First-principles data

We ran r2SCAN+U+rVV10 on AgMnSbBr6 (space group P312, no. 149) and found that its density is 4.89 g/cm³ and its energy above competing phases is 25 meV/atom.

We ran DFT (r2SCAN) on Rb2Co3S4 (space group Ibam, no. 72) and found that its density is 3.85 g/cm³, its energy above competing phases is -39 meV/atom and its cohesive energy is 3.90 eV/atom.

We ran DFT (PBE) on Heusler LiIrGa2 and found that its density is 9.94 g/cm³, its energy above competing phases is -68 meV/atom, its cohesive energy is 4.03 eV/atom and its states at Fermi level is 0.41 per eV per atom.

We ran r2SCAN+rVV10 on Eu3BiO6 (space group R3) and found that its density is 8.10 g/cm³ and its cohesive energy is 5.36 eV/atom.